Simulation summary

Crystal & System & Theory & Remark & Result \\
\hline
initially bare Mo(100), then modified (added Cl: 2.5 per nm²) & recoil ejection of MoCl from the surface, kick along the outward normal to the group MoCl as a whole with ligands that it shared with its neighbours, which has 9 Mo-Mo and 1 Cl-Mo bonds to the surface and whose Mo lies 2.12 Å below the highest atom, 0.79 nm² cell at 0 K, one trajectory after a recoil of 8.093 eV & r²SCAN molecular dynamics & - & ΔE$_{pot}$(t = 177.6 fs) 6.64 eV; ΔE$_{pot}$(t = 226.72 fs) 6.96 eV \\
clean Al(111) surface after addition of 3.6 O/nm² & recoil ejection of AlO from the surface, outward-normal kick to the whole AlO group incl. shared ligands, 6 Al-Al, 1 Al-O and 2 O-Al bonds to the surface, Al 0.61 Å below the highest atom, 0.83 nm² cell, 0 K, single trajectory at 12.33 eV recoil & r²SCAN molecular dynamics & - & ΔE$_{pot}$(t = 7.28 fs) 0.86 eV; ΔE$_{pot}$(t = 14.6 fs) 2.09 eV; ΔE$_{pot}$(t = 22.01 fs) 3.38 eV; ΔE$_{pot}$(t = 31.16 fs) 4.82 eV; ΔE$_{pot}$(t = 40.97 fs) 5.72 eV; ΔE$_{pot}$(t = 51.33 fs) 6.38 eV \\
clean Ru(0001) & one impact of a neutral 50 eV Ar atom, normally incident, aimed 0.77 Å from a top-layer Ru atom and 1.30 Å from one 2.0 Å deep, substrate temperature 0 K, depths relative to the highest substrate atom, negative above it & r²SCAN molecular dynamics & one trajectory, not a mean & ΔE$_{pot}$(t = 130.2 fs) 23.87 eV; ΔE$_{pot}$(t = 546.9 fs) 9.93 eV \\
F-doped ML MoS$_{2}$, 2.9 nm⁻² of F on S sites & recoil ejection of MoF from the surface, 11.29 eV recoil along the outward surface normal applied to MoF as a unit, bridging ligands included, 3 Mo-S, 2 Mo-F and 1 F-Mo surface bonds, Mo 1.51 Å beneath the topmost atom, 1.40 nm² supercell, T = 0 K, single MD trajectory & r²SCAN molecular dynamics & - & ΔE$_{pot}$(t = 13.73 fs) 2.86 eV; ΔE$_{pot}$(t = 28.15 fs) 3.92 eV; ΔE$_{pot}$(t = 46.95 fs) 5.34 eV; ΔE$_{pot}$(t = 65.55 fs) 5.87 eV; ΔE$_{pot}$(t = 88.39 fs) 6.25 eV; ΔE$_{pot}$(t = 108.01 fs) 6.64 eV \\
rearranged form of bare monoclinic HfO2(001), then modified (O replaced by 2 F: 8.5 per nm²) & recoil ejection of F from the surface, kick along the outward normal to the F atom, which has 3 F-Hf bonds to the surface and lies 2.54 Å below the highest atom, 1.06 nm² cell at 0 K, one trajectory after a recoil of 16.88 eV & r²SCAN molecular dynamics & - & ΔE$_{pot}$(t = 4.15 fs) 0.68 eV; ΔE$_{pot}$(t = 8.45 fs) 2.76 eV; ΔE$_{pot}$(t = 12.41 fs) 5.73 eV; ΔE$_{pot}$(t = 18.17 fs) 6.42 eV; ΔE$_{pot}$(t = 26.01 fs) 6.31 eV; ΔE$_{pot}$(t = 34.91 fs) 8.13 eV \\
reconstructed bare β-Ga$_{2}$O$_{3}$(010) & recoil ejection of Ga from the surface, single trajectory, Ga bonded to 4 O atoms of the slab and 0.29 Å lower than the highest atom, given 14.6 eV of kinetic energy along the outward normal, 1.37 nm² supercell, T = 0 K & r²SCAN molecular dynamics & - & ΔE$_{pot}$(t = 78.19 fs) 9.49 eV; ΔE$_{pot}$(t = 91.75 fs) 10.16 eV; ΔE$_{pot}$(t = 109.16 fs) 10.37 eV \\
initially bare amorphous InGaZnO4, then modified (added HBr: 6.0 per nm²) & recoil ejection of Br from the surface, kick along the outward normal to the Br atom, which has 1 Br-Zn bond to the surface and is outermost, 1.16 nm² cell at 0 K, one trajectory after a recoil of 4.982 eV & r²SCAN molecular dynamics & a learned potential made the glass & ΔE$_{pot}$(t = 14.8 fs) 0.60 eV; ΔE$_{pot}$(t = 31.3 fs) 1.50 eV; ΔE$_{pot}$(t = 50.8 fs) 2.31 eV; ΔE$_{pot}$(t = 73.3 fs) 2.95 eV; ΔE$_{pot}$(t = 100.3 fs) 3.44 eV; ΔE$_{pot}$(t = 131.8 fs) 3.69 eV \\
reconstructed bare β-Si$_{3}$N$_{4}$(0001) & one impact of a neutral 25 eV He atom, 0° off-normal, 0 K slab, initial line of flight 1.78 Å from N (z = 0.8 Å) and 0.46 Å from Si (z = 1.9 Å), depth z positive into the slab from the outermost host atom & r²SCAN molecular dynamics & the pseudopotentials make the closest collision's repulsion too low; one trajectory, not a mean & ΔE$_{pot}$(t = 0.4 fs) 0.03 eV; ΔE$_{pot}$(t = 2.2 fs) 0.19 eV; ΔE$_{pot}$(t = 4.1 fs) 0.91 eV; ΔE$_{pot}$(t = 6 fs) 3.05 eV; ΔE$_{pot}$(t = 8.4 fs) 15.00 eV; ΔE$_{pot}$(t = 8.9 fs) 16.33 eV \\
TiN(100), N→O substituted (5.6 nm⁻²), from the bare surface & recoil ejection of TiO2 from the surface, one trajectory at a recoil energy of 17.42 eV, collective outward-normal kick to TiO$_{2}$ including bridging ligands, 3 Ti-N and 8 O-Ti surface bonds, Ti 0.27 Å below the highest atom, 0.71 nm² cell, 0 K & r²SCAN molecular dynamics & - & ΔE$_{pot}$(t = 8.35 fs) 1.75 eV; ΔE$_{pot}$(t = 17.23 fs) 3.96 eV; ΔE$_{pot}$(t = 26.5 fs) 6.16 eV; ΔE$_{pot}$(t = 36.37 fs) 7.53 eV; ΔE$_{pot}$(t = 50.58 fs) 9.55 eV; ΔE$_{pot}$(t = 63.08 fs) 10.11 eV \\
adsorbate-free InAs(110) & recoil ejection of In from the surface, single trajectory, In bonded to 3 As atoms of the slab and 0.72 Å lower than the highest atom, given 6.49 eV of kinetic energy along the outward normal, 1.57 nm² supercell, T = 0 K & r²SCAN molecular dynamics & - & ΔE$_{pot}$(t = 16.28 fs) 0.52 eV; ΔE$_{pot}$(t = 33.99 fs) 1.44 eV; ΔE$_{pot}$(t = 50.29 fs) 2.19 eV; ΔE$_{pot}$(t = 71.73 fs) 2.58 eV; ΔE$_{pot}$(t = 94.18 fs) 2.92 eV; ΔE$_{pot}$(t = 113.84 fs) 3.30 eV \\
Si(100)(2×1) with OH–Si–Si–H dimers all oriented the same way in the row, after F replaces 0.8 OH/nm² & recoil ejection of SiF from the surface, T = 0 K, supercell area 1.18 nm², one trajectory following a 8.701 eV outward normal recoil of the whole SiF species, with its Si atom 2.11 Å deeper than the topmost atom and 3 Si–Si bonds to the surface & r²SCAN molecular dynamics & - & ΔE$_{pot}$(t = 8.8 fs) 0.97 eV; ΔE$_{pot}$(t = 19.3 fs) 2.98 eV; ΔE$_{pot}$(t = 29.8 fs) 4.51 eV; ΔE$_{pot}$(t = 44.8 fs) 5.42 eV; ΔE$_{pot}$(t = 59.8 fs) 5.67 eV; ΔE$_{pot}$(t = 79.3 fs) 6.32 eV \\
clean W(110) surface after addition of 4.7 F/nm² & recoil ejection of W from the surface, W kicked along the outward surface normal with 11.67 eV, bonded by 10 W-W and 1 W-F bonds, 1.59 Å beneath the topmost atom, 0.85 nm² supercell, T = 0 K, single trajectory & r²SCAN molecular dynamics & - & ΔE$_{pot}$(t = 15.73 fs) 1.29 eV; ΔE$_{pot}$(t = 33.07 fs) 2.98 eV; ΔE$_{pot}$(t = 49.13 fs) 4.62 eV; ΔE$_{pot}$(t = 72.01 fs) 6.28 eV; ΔE$_{pot}$(t = 94.9 fs) 7.62 eV; ΔE$_{pot}$(t = 124.32 fs) 8.60 eV \\
clean Cu(111) & one impact of a neutral 25 eV Cl atom, 0° off normal, aimed 0.1 Å from the uppermost Cu, initial line of flight 0.10 Å from top Cu and 1.36 Å from Cu at depth 2.1 Å, T$_{sub}$ = 0 K, depth w.r.t. the uppermost host atom (+ below, − above) & r²SCAN molecular dynamics & one trajectory, not a mean & ΔE$_{pot}$(t = 46.8 fs) 4.91 eV; ΔE$_{pot}$(t = 64.2 fs) 11.07 eV; ΔE$_{pot}$(t = 82.7 fs) 10.40 eV; ΔE$_{pot}$(t = 103.6 fs) 13.92 eV; ΔE$_{pot}$(t = 126.9 fs) 13.97 eV; ΔE$_{pot}$(t = 169.7 fs) 12.39 eV \\
Ge(100)-(2×1), with one OH and one H on each dimer, and every OH on the same side of the row & recoil ejection of H from the surface, kick along the outward normal to the H atom, which has 1 H-O bond to the surface and is outermost, 1.28 nm² cell at 0 K, one trajectory after a recoil of 5.664 eV & r²SCAN molecular dynamics & - & ΔE$_{pot}$(t = 1.72 fs) 1.58 eV; ΔE$_{pot}$(t = 3.96 fs) 3.67 eV; ΔE$_{pot}$(t = 8.47 fs) 4.66 eV; ΔE$_{pot}$(t = 14.99 fs) 4.88 eV; ΔE$_{pot}$(t = 22.67 fs) 4.75 eV \\
initially bare cubic TaN(100), then modified (N replaced by O: 5.2 per nm²) & recoil ejection of N from the surface, single trajectory, N bonded to 4 Ta atoms of the slab and 2.38 Å lower than the highest atom, given 11.41 eV of kinetic energy along the outward normal, 0.77 nm² supercell, T = 0 K & r²SCAN molecular dynamics & - & ΔE$_{pot}$(t = 4.39 fs) 1.34 eV; ΔE$_{pot}$(t = 9.15 fs) 2.82 eV; ΔE$_{pot}$(t = 14.41 fs) 4.67 eV; ΔE$_{pot}$(t = 20.74 fs) 7.06 eV; ΔE$_{pot}$(t = 30.18 fs) 7.89 eV; ΔE$_{pot}$(t = 42.77 fs) 8.56 eV \\
hydroxylated MgO(111), with 13.1 bridging OH per nm² & recoil ejection of Mg from the surface, kick along the outward normal to the Mg atom, which has 6 Mg-O bonds to the surface and lies 2.02 Å below the highest atom, 0.91 nm² cell at 0 K, one trajectory after a recoil of 22.13 eV & r²SCAN molecular dynamics & - & ΔE$_{pot}$(t = 85.83 fs) 16.84 eV \\